Computed values

At the r2SCAN level, interstitial H in amorphous In-Al-Zn-O with an In:Al:Zn atomic ratio of 3:1:2 (154-atom cell, configuration 1) (remark: a learned potential made the glass; not checked against measurements) shows an average site energy over all O sites, referenced to the lowest-energy configuration found, q = +1 of 0.83 eV and a site-to-site energy standard deviation over all O sites, charge +1 of 0.36 eV.